Calculated properties

r2SCAN+U gives Cu₂NiO₄ (space group C2/c, No. 15) an energy separation to the next valence band of the same spin of 0.07 eV.

r2SCAN+U predicts that BaCrF₆Rb (space group Imma, No. 74) has an energy separation to the next valence band of the same spin of 0.00 eV and an energy separation between the spin-up and spin-down valence-band maxima of 1.46 eV.

r2SCAN+rVV10 gives AgCl₈K₂Sn (space group P-1, No. 2) an energy separation to the next valence band of the same spin of 0.21 eV.

r2SCAN+rVV10 predicts that Br₈OPu₂ (space group Immm, No. 71) has an energy separation to the next valence band of the same spin of 0.00 eV.

r2SCAN+U predicts that Ba₂DyO₆W (space group C2/m, No. 12) has an energy separation to the next valence band of the same spin of 2.28 eV.

r2SCAN+rVV10 predicts that Bi₃Na₃PaSe₈ (space group R-3m, No. 166) has an energy separation to the next valence band of the same spin of 1.53 eV.

r²SCAN gives Pd2Cm2O7 (space group Fd-3m) an energy separation to the next valence band of the same spin of 0.08 eV.

r2SCAN+U gives Co₂In₂O₇ (space group I4₁/amd, No. 141) an energy separation to the next valence band of the same spin of 0.07 eV.

r²SCAN predicts that Cr₄InNiS₈ (space group F-43m, No. 216) has an energy separation to the next valence band of the same spin of 0.00 eV.

r2SCAN+U predicts that CoF₆Fr₃ (space group P-1, No. 2) has an energy separation to the next valence band of the same spin of 0.00 eV.

r2SCAN+rVV10 gives Br₆HgPbPu (space group P312, No. 149) an energy separation to the next valence band of the same spin of 0.11 eV.

r2SCAN+rVV10 gives Cs₂O₂RbRh (space group Pnnm, No. 58) an energy separation to the next valence band of the same spin of 0.00 eV.

r2SCAN+U gives Mo4O11 (space group P1) an energy separation to the next valence band of the same spin of 0.08 eV.

r2SCAN+rVV10 predicts that AuCsTe₃U (space group Cmcm, No. 63) has an energy separation to the next valence band of the same spin of 0.00 eV.

r²SCAN gives Ba3Ir2O9 (space group R-3c) an energy separation to the next valence band of the same spin of 0.00 eV.

r2SCAN+U gives FeIn2AlO6 (space group R3) an energy separation to the next valence band of the same spin of 0.04 eV.

r2SCAN+U gives Ba₂MgMo₄O₂₈P₈ (space group P1, No. 1) an energy separation to the next valence band of the same spin of 0.71 eV and an energy separation between the spin-up and spin-down valence-band maxima of 0.27 eV.

r2SCAN+U gives MnO(SO4) (space group P-1) an energy separation to the next valence band of the same spin of 0.04 eV.

r2SCAN+U gives Nd₄Ni₃O₈ (space group I4/mmm, No. 139) an energy separation to the next valence band of the same spin of 0.16 eV.

r2SCAN+rVV10 gives Br₆Cs₃Np (space group P2₁/c, No. 14) an energy separation to the next valence band of the same spin of 0.00 eV and an energy separation between the spin-up and spin-down valence-band maxima of 2.22 eV.

r²SCAN gives Ba₂CaCu₂HgO₆ (space group P4/mmm, No. 123) an energy separation to the next valence band of the same spin of 0.00 eV.

r2SCAN+U gives AlLi₂Mn₃O₈ (space group C2/m, No. 12) an energy separation to the next valence band of the same spin of 1.79 eV.

r2SCAN+U predicts that F₆Fe₂Na (space group P4₂nm, No. 102) has an energy separation to the next valence band of the same spin of 0.00 eV and an energy separation between the spin-up and spin-down valence-band maxima of 1.92 eV.

r2SCAN+U predicts that Mn2ThO6 (space group C2/m) has an energy separation to the next valence band of the same spin of 0.02 eV.

r2SCAN+rVV10 gives CoRb₂Te₂ (space group Ibam, No. 72) an energy separation to the next valence band of the same spin of 0.01 eV.

r2SCAN+U gives NiO₅Ti₂ (space group C2/c, No. 15) an energy separation to the next valence band of the same spin of 0.00 eV.

r2SCAN+rVV10 predicts that Ac₂Cs₂PaS₆ (space group C2/m, No. 12) has an energy separation to the next valence band of the same spin of 2.23 eV and an energy separation between the spin-up and spin-down valence-band maxima of 2.27 eV.

r2SCAN+U gives In₂NiO₆Sn (space group R3, No. 146) an energy separation to the next valence band of the same spin of 0.00 eV.

r2SCAN+rVV10 predicts that CrP₂RbSSe₆ (space group C2, No. 5) has an energy separation to the next valence band of the same spin of 0.08 eV.

r²SCAN predicts that Be₄MnSe₅ (space group I-4, No. 82) has an energy separation to the next valence band of the same spin of 0.00 eV.

r2SCAN+rVV10 predicts that C₉H₄MnN₂O₄ (space group P2₁/c, No. 14) has an energy separation to the next valence band of the same spin of 0.00 eV.

r2SCAN+U predicts that F₉NiPb₂Rb₃ (space group P-3m1, No. 164) has an energy separation to the next valence band of the same spin of 0.30 eV.